Computed values

| Crystal | Symmetry | Case | Functional | Remark | Result |
|---|---|---|---|---|---|
| H-phase Ti2AlC | - | +2% [0001] uniaxial strain | MS-PBEl | - | density of states within about 0.2 eV of the Fermi energy 0.347 states/eV per atom |
| tetragonal Sr4TeSe3 | P4/mmm | - | DFT (LDA) | - | computed electronic band gap 2.1 eV |
| hexagonal InGaO3 | P63/mmc | - | PBEsol+D3 | doubtful: it includes the strain energy of another functional's geometry | ΔE_f -1.9 eV/atom |
| MgZrZn | P4/nmm | - | PET-MAD-S 1.6 (machine-learned potential) | doubtful: it relaxed to a cell whose proportions differ from the given one's by over 8% | K_0 64 GPa |